First-principles data

Within r2SCAN+rVV10, C36H24N6O8S4Zn2 in P-1 is found to have a hole effective mass along the a axis of 4.1 mₑ.

the lithium terbium sulfide LiTbS2 in R-3m was studied in r2SCAN, where its hole effective mass mh* in the (001) plane equals 2.2 mₑ and its effective mass of holes in the c direction equals 0.45 mₑ.

the barium tin phosphide Ba3Sn4P6 in P21/m was studied in r2SCAN+rVV10, where its mh* along b equals 0.37 mₑ, its hole effective mass mh* at 2° to the [10−1] axis equals 2.1 mₑ and its hole effective mass mh* at 21° to the [101] axis equals 2.6 mₑ.

FrRbAu2 intermetallic in Amm2 was studied in r2SCAN, where its effective mass of holes in the c direction equals 0.23 mₑ, its hole effective mass along the a axis equals 0.59 mₑ and its mh* along b equals 0.62 mₑ.

C10H6CdN12 in I41/amd was studied in r2SCAN+rVV10, where its hole effective mass mh* in the (001) plane equals 14 mₑ and its effective mass of holes in the c direction equals 18 mₑ.

the sodium chromium selenide NaCr3Se3 in P63/m was studied in r2SCAN, where its hole effective mass mh* in the (001) plane equals 27 mₑ and its effective mass of holes in the c direction equals 2.1 mₑ.

Ca4Te3Se in Cmmm was studied in r2SCAN+rVV10, where its effective mass of holes in the c direction equals 0.41 mₑ, its mh* along b equals 0.71 mₑ and its hole effective mass along the a axis equals 0.75 mₑ.

Within r2SCAN, ZnInAlS4 in I-4 is found to have a hole effective mass mh* in the (001) plane of 1.0 mₑ and an effective mass of holes in the c direction of 2.6 mₑ.